Calculated properties

HSE06 on r²SCAN geometries predicts that an O atom (bonded to 1 In, 1 Ga and 2 Zn; 3.18 Å from the defect) at interstitial H (charge +1; as a hydroxyl; nearest metals Zn at 2.3 Å, Zn at 2.3 Å, Zn at 2.5 Å, In at 2.6 Å and Ga at 2.9 Å) in amorphous form of InGaZnO$_{4}$ (remark: such values missed their lab check; a learned potential made the glass) has a ¹⁷O quadrupolar coupling constant C_Q of 3.16 MHz.